{"formula": "MgMoCu2", "sg": "P4/mmm", "xc": "BLYP", "near-Fermi-level density of states (DOS, window half-width ≈ 0.2 eV) [states/eV per atom]": 0.481, "⟨v_F⟩ [10⁵ m/s]": 5.462}
{"formula": "GaLiPt", "sg": "P63/mmc", "xc": "r²SCAN+rVV10", "near-Fermi-level density of states (DOS, window half-width ≈ 0.2 eV) [states/eV per atom]": 0.296}